Calculated properties

formula & space group & case & functional & result \\
\hline
Ti$_{2}$CrIr$_{2}$CuGa$_{2}$ & P$\bar{4}$m2, #115 & +1.5% [100] uniaxial strain & PBEsol+DMFT & largest lasting magnetic moment of any d shell in the paramagnetic regime 1.483 Bohr magnetons; max. instantaneous d moment 2.400 Bohr magnetons; mass enhancement m*/m 2.182 \\
rutile vanadium dioxide & P4$_{2}$/mnm, #136 & shear strain of +2.4% between the [110] and [001] directions & PBEsol+DMFT & largest lasting magnetic moment of any d shell in the paramagnetic regime 0.676 Bohr magnetons; max. instantaneous d moment 1.581 Bohr magnetons; mass enhancement m*/m 2.044 \\
Co$_{8}$Pt$_{3}$ & C2/m, #12 & - & PBEsol+DMFT & largest lasting magnetic moment of any d shell in the paramagnetic regime 0.907 Bohr magnetons; max. instantaneous d moment 1.677 Bohr magnetons; mass enhancement m*/m 2.339 \\
Y$_{4}$FeRuCo$_{2}$ & Pm, #6 & (010) in-plane biaxial strain of +1.5%, no out-of-plane cell relaxation & PBEsol+DMFT & largest lasting magnetic moment of any d shell in the paramagnetic regime 0.990 Bohr magnetons; max. instantaneous d moment 2.014 Bohr magnetons; mass enhancement m*/m 1.716 \\
Pt$_{2}$RhCoAl$_{4}$ & Cmmm, #65 & - & PBEsol+DMFT & largest lasting magnetic moment of any d shell in the paramagnetic regime 0.218 Bohr magnetons; max. instantaneous d moment 1.364 Bohr magnetons; mass enhancement m*/m 1.212 \\
MnIrCoSn & F$\bar{4}$3m, #216 & - & PBEsol+DMFT & largest lasting magnetic moment of any d shell in the paramagnetic regime 3.721 Bohr magnetons; max. instantaneous d moment 3.851 Bohr magnetons \\
Co$_{2}$In$_{2}$Cu & R3m, #160 & cell parameters taken from Co$_{2}$Ag$_{2}$Cu & PBEsol+DMFT & largest lasting magnetic moment of any d shell in the paramagnetic regime 0.850 Bohr magnetons; max. instantaneous d moment 1.591 Bohr magnetons; mass enhancement m*/m 2.127 \\
W2V2STe7 & P3m1 & -2% biaxial strain in the (0001) plane & PBEsol+DMFT & largest lasting magnetic moment of any d shell in the paramagnetic regime 0.765 Bohr magnetons; max. instantaneous d moment 2.018 Bohr magnetons; mass enhancement m*/m 1.678 \\
Ru$_{2}$NiSn$_{3}$ & Cmmm, #65 & - & PBEsol+DMFT & largest lasting magnetic moment of any d shell in the paramagnetic regime 0.135 Bohr magnetons; max. instantaneous d moment 1.443 Bohr magnetons; mass enhancement m*/m 1.209 \\
SrMoCO$_{2}$ & P4/mmm, #123 & - & PBEsol+DMFT & largest lasting magnetic moment of any d shell in the paramagnetic regime 0.097 Bohr magnetons; max. instantaneous d moment 1.671 Bohr magnetons; mass enhancement m*/m 1.077 \\
FeZn$_{2}$Al$_{6}$ & P$\bar{6}$2m, #189 & - & PBEsol+DMFT & largest lasting magnetic moment of any d shell in the paramagnetic regime 0.179 Bohr magnetons; max. instantaneous d moment 1.612 Bohr magnetons; mass enhancement m*/m 1.096 \\
Mg$_{2}$Mo$_{3}$O$_{8}$ & C2/m, #12 & - & PBEsol+DMFT & largest lasting magnetic moment of any d shell in the paramagnetic regime 0.251 Bohr magnetons; max. instantaneous d moment 1.619 Bohr magnetons; mass enhancement m*/m 1.221 \\
Rh$_{2}$CoAs & I4/mmm, #139 & - & PBEsol+DMFT & largest lasting magnetic moment of any d shell in the paramagnetic regime 1.240 Bohr magnetons; max. instantaneous d moment 1.732 Bohr magnetons; mass enhancement m*/m 2.801 \\
TaTi$_{3}$Co$_{12}$ & Immm, #71 & - & PBEsol+DMFT & largest lasting magnetic moment of any d shell in the paramagnetic regime 0.558 Bohr magnetons; max. instantaneous d moment 1.621 Bohr magnetons; mass enhancement m*/m 1.840 \\
TiV$_{3}$SSe$_{7}$ & Pm, #6 & - & PBEsol+DMFT & largest lasting magnetic moment of any d shell in the paramagnetic regime 0.750 Bohr magnetons; max. instantaneous d moment 1.883 Bohr magnetons; mass enhancement m*/m 1.636 \\
H$_{4}$PdO$_{2}$I$_{2}$ & Pmna, #53 & at a pressure of 2.5 GPa & PBEsol+DMFT & largest lasting magnetic moment of any d shell in the paramagnetic regime 0.035 Bohr magnetons; max. instantaneous d moment 0.822 Bohr magnetons \\
PdCu$_{4}$In$_{3}$ & P3m1, #156 & - & PBEsol+DMFT & largest lasting magnetic moment of any d shell in the paramagnetic regime 0.014 Bohr magnetons; max. instantaneous d moment 0.564 Bohr magnetons; mass enhancement m*/m 1.003 \\
FeNi$_{12}$Ag$_{3}$ & P4/mmm, #123 & - & PBEsol+DMFT & largest lasting magnetic moment of any d shell in the paramagnetic regime 2.437 Bohr magnetons; max. instantaneous d moment 2.682 Bohr magnetons \\
Ti$_{2}$FePtCo$_{2}$Al$_{2}$ & P$\bar{4}$m2, #115 & - & PBEsol+DMFT & largest lasting magnetic moment of any d shell in the paramagnetic regime 0.545 Bohr magnetons; max. instantaneous d moment 1.674 Bohr magnetons; mass enhancement m*/m 1.716 \\
La$_{2}$CoPtC & P4/mmm, #123 & - & PBEsol+DMFT & largest lasting magnetic moment of any d shell in the paramagnetic regime 0.273 Bohr magnetons; max. instantaneous d moment 1.502 Bohr magnetons; mass enhancement m*/m 1.237 \\
Ba6Ni5O15 & R32 & at 3 GPa & PBEsol+DMFT & largest lasting magnetic moment of any d shell in the paramagnetic regime 1.922 Bohr magnetons; max. instantaneous d moment 1.949 Bohr magnetons \\
Fe2O & P-3m1 & - & PBEsol+DMFT & largest lasting magnetic moment of any d shell in the paramagnetic regime 3.089 Bohr magnetons; max. instantaneous d moment 3.235 Bohr magnetons \\
V$_{2}$Cu$_{3}$Ni$_{3}$ & Pmmm, #47 & ε = +3.6% along [010], all other strain components zero & PBEsol+DMFT & largest lasting magnetic moment of any d shell in the paramagnetic regime 2.148 Bohr magnetons; max. instantaneous d moment 2.693 Bohr magnetons \\
Ag$_{5}$NiSn$_{2}$ & R3m, #160 & cell parameters taken from Cu$_{5}$NiSn$_{2}$ & PBEsol+DMFT & largest lasting magnetic moment of any d shell in the paramagnetic regime 0.018 Bohr magnetons; max. instantaneous d moment 0.854 Bohr magnetons; mass enhancement m*/m 1.054 \\
TaCo$_{2}$ & Fd$\bar{3}$m, #227 & -3% [111] uniaxial strain & PBEsol+DMFT & largest lasting magnetic moment of any d shell in the paramagnetic regime 0.281 Bohr magnetons; max. instantaneous d moment 1.477 Bohr magnetons; mass enhancement m*/m 1.362 \\
PbRhF$_{6}$ & R$\bar{3}$m, #166 & - & PBEsol+DMFT & largest lasting magnetic moment of any d shell in the paramagnetic regime 0.924 Bohr magnetons; max. instantaneous d moment 1.355 Bohr magnetons \\
Mg$_{2}$RuH$_{6}$ & Fm$\bar{3}$m, #225 & at a pressure of 3 GPa & PBEsol+DMFT & largest lasting magnetic moment of any d shell in the paramagnetic regime 0.016 Bohr magnetons; max. instantaneous d moment 1.196 Bohr magnetons \\
Hf$_{2}$Co$_{3}$Ni$_{4}$ & C2/m, #12 & under biaxial strain of -0.8% in the (010) plane & PBEsol+DMFT & largest lasting magnetic moment of any d shell in the paramagnetic regime 0.491 Bohr magnetons; max. instantaneous d moment 1.502 Bohr magnetons; mass enhancement m*/m 1.716 \\
Ru3Co & Immm & - & PBEsol+DMFT & largest lasting magnetic moment of any d shell in the paramagnetic regime 1.335 Bohr magnetons; max. instantaneous d moment 1.808 Bohr magnetons; mass enhancement m*/m 2.628 \\
Mn$_{3}$CuAl$_{4}$ & Pmmm, #47 & - & PBEsol+DMFT & largest lasting magnetic moment of any d shell in the paramagnetic regime 1.988 Bohr magnetons; max. instantaneous d moment 2.570 Bohr magnetons; mass enhancement m*/m 3.668 \\
LiMn3O6 & C2/m & - & PBEsol+DMFT & largest lasting magnetic moment of any d shell in the paramagnetic regime 3.875 Bohr magnetons; max. instantaneous d moment 3.970 Bohr magnetons \\
TaVNi$_{4}$ & Pmmn, #59 & - & PBEsol+DMFT & largest lasting magnetic moment of any d shell in the paramagnetic regime 0.289 Bohr magnetons; max. instantaneous d moment 1.898 Bohr magnetons; mass enhancement m*/m 1.309 \\